Computed values

We ran DFT-r2SCAN on Th6C [C2/m] and found that its formation energy is -0.1 eV/atom.